compound	symmetry	theory	remark	result
hexagonal BN(0001)/MgMoN$_2$(0001) interface	-	r2SCAN+rVV10	-	separation work 0.182 J/m2; closest atomic contact across the interface 2.54 Å; interfacial dipole energy -1.39 eV
Co$_2$B(101)/Ag(111) interface	-	r2SCAN+rVV10	-	separation work 2.66 J/m2; closest atomic contact across the interface 2.32 Å; contact potential difference (CPD) 0.0128 eV
Ta(110)/AgAuF$_4$(100) stack	-	r2SCAN+rVV10 with HSE06 band edges	this method failed a lab check: a barrier's change between two metals on one substrate	n-type Schottky barrier height 0.894 eV; p-type Schottky barrier height 1.41 eV
Zr2Al	I4/mcm	r²SCAN	-	first-step aluminum uptake by weight of starting material 6.4 %
MgTe(11$\bar{2}$0)/Sr$_3$Ti$_2$O$_7$(001)	-	r2SCAN+rVV10 with HSE06 band edges	-	valence band offset (film relative to the substrate) 1.74 eV; conduction band offset (film relative to the substrate) 1.41 eV
YF$_3$(010)/Ba$_2$TiO$_4$(10$\bar{1}$)	-	r2SCAN+rVV10 with HSE06 band edges	-	valence band offset (film relative to the substrate) -3.19 eV; conduction band offset (film relative to the substrate) 1.35 eV
Ta$_2$AlC(0001)/CuGaSe$_2$(110) stack	-	r2SCAN+rVV10 with HSE06 band edges	this method failed a lab check: a barrier's change between two metals on one substrate	n-type Schottky barrier height 0.0231 eV; p-type Schottky barrier height 1.34 eV
β-(Al$_x$Ga$_{1-x}$)$_2$O$_3$ (x = 0.375)/β-(Al$_x$Ga$_{1-x}$)$_2$O$_3$ (x = 0.125) heterojunction, strained to β-Al$_{0.75}$Ga$_{1.25}$O$_3$ (001)	-	a dielectric-dependent hybrid+SOC	this method failed a lab check: barrier for holes	valence band offset (first layer relative to the second layer) -0.0584 eV
P-3m1 Ba3MgNb2O9(10-12) on Amm2 KNbO3(010), fit 2	-	r2SCAN+rVV10 with HSE06 band edges	-	valence band offset (film relative to the substrate) -0.00906 eV; conduction band offset (film relative to the substrate) 0.959 eV
Fm-3m Al(111) on P63/m Si3N4(0001)	-	r2SCAN+rVV10 with HSE06 band edges	this method failed a lab check: a barrier's change between two metals on one substrate	n-type Schottky barrier height 3.79 eV; p-type Schottky barrier height 2.00 eV
Ca3TeO6	P21/c	r²SCAN	-	ΔE$_f$ -2.62 eV atom⁻¹
Dy(0001)/DyH$_2$(111) interface	-	r2SCAN+rVV10	-	separation work 2.07 J/m2; closest atomic contact across the interface 2.23 Å; contact potential difference (CPD) 0.375 eV